Calculated properties

Calculations on C on the O site in monoclinic hafnium oxide (on the O site with 3 Hf neighbours at a mean 2.08 Å, net spin 1 μB at charge +1 and 0 μB at charge 0, in a metastable form at charge 0) with DD-r2SCAN (remark: it has rearranged away from the named sites; one charge is never the lowest (negative U); the carrier changes its orbital on the way; the host also self-traps holes; such barriers missed their lab check, and real ones can be far lower) yield a Marcus barrier for hole capture in charge state 0 of 1.07 eV.